Simulation summary

Compound  Space group  Case  Method  Remark  Result
Ti6Sn2O  Fm-3m  neutral Ti interstitial, 36-atom cell  SG4  -  mean density of states in a window of roughly ±0.4 eV centred on E_F 1.035 states/eV per atom
ZnIr₂Hf  #225  V_Zn⁰ center, calculated in a cell of 32 atoms  HSE06  doubtful  mean density of states in a window of roughly ±0.4 eV centred on E_F 0.203 states/eV per atom
Al₆CuNi₂Rh₃  #12  Ag_Rh center (site 1 of 2), 1-in-9 replacement  OFR2  -  mean density of states in a window of roughly ±0.4 eV centred on E_F 0.433 states/eV per atom
VKS₂O₈  #12  Cuᵢ⁰ center, calculated in a cell of 36 atoms  PBEsol  -  mean density of states in a window of roughly ±0.4 eV centred on E_F 0.256 states/eV per atom; spin polarization near the Fermi level 99.98 %; M_tot per cell 7 μ_B; max. atomic spin moment m_s 1.891 μ_B
Sc₂AsO  #166  Cl_O center, 25% Cl-doped  r2SCAN  -  mean density of states in a window of roughly ±0.4 eV centred on E_F 0.384 states/eV per atom
Sn₃Ti₂SSe₉  #1  Bi_Se center (site 6 of 9), 1-in-18 replacement  rVV10  -  mean density of states in a window of roughly ±0.4 eV centred on E_F 0.300 states/eV per atom
CuPt₃Y₂Ge₄  #115  -  LDA  -  mean density of states in a window of roughly ±0.4 eV centred on E_F 0.429 states/eV per atom
Ga₅Zn₃  #166  V_Ga⁰ center (next to 2 Ga and 4 Zn), calculated in a cell of 32 atoms  r2SCAN  -  mean density of states in a window of roughly ±0.4 eV centred on E_F 0.334 states/eV per atom